r2SCAN+rVV10 gives the band of the Hf-N stretch of N bonded to two C and Hf (the highest in wavenumber of 3 such; one mode per cell) at the reacting site after the step O-H* + Hf(NEtMe)4 → O-Hf(NEtMe)3* + HNEtMe on a-SiO₂ terminated by OH at an areal density of 4.1 nm⁻² (cell area 1.5 nm²) (remark: not checked against measurements; one small patch, and a learned potential made the glass; the product may have lower forms) an IR band intensity per simulation cell (electric field along the surface normal) of 3.4 km/mol.